DFT results

compound  space group  system  theory  result
LiPd2Ag3  P4/mmm  -  r2SCAN meta-GGA  magnetization M 0.00 μ_B/atom
NiYGe (201)  No. 62  spin polarization neglected  r2SCAN meta-GGA  WF 3.42 eV
anosovite-type Ta3N5  -  vacancy: N3  r2SCAN, with the LDA for the positron  lifetime of delocalized positrons in the perfect lattice 199 ps; share of the positron within 2 Å of the missing N3 2 %
C3O2S2F4  No. 14  -  r2SCAN+rVV10  energy of the self-trapped hole level above the valence band maximum 1.32 eV; self-trapped hole (STH) binding energy 0.537 eV